amorphous HfO2 with 6.7×10¹⁴ OH/cm², reaction [C4H9S]* + Y(MeCp)3 → MeCp* + [C4H9S]Y(MeCp)2 (Y(MeCp)3 = tris(methylcyclopentadienyl)yttrium) at a full inhibitor layer of butanethiol (bound by BuSH + OH* → C4H9S* + H2O; 3.3 per nm²), less one molecule per cell,, A = 1.19 nm², P = 10 Pa
functional: transition-state theory on optB88-vdW//r2SCAN+rVV10
remark: not checked against measurements; from a constrained structure, not a true saddle; one patch of a glass that a learned potential made; the constraint may raise the top; the products lie above the transition state; the separated products may be too high; with estimated vibrations
log10 of the net rate per site in s⁻¹, ignoring competing reactions (150 °C): -20.2
log10 of the net rate per site in s⁻¹, ignoring competing reactions (250 °C): -12.6
log10 of the net rate per site in s⁻¹, ignoring competing reactions (350 °C): -9.4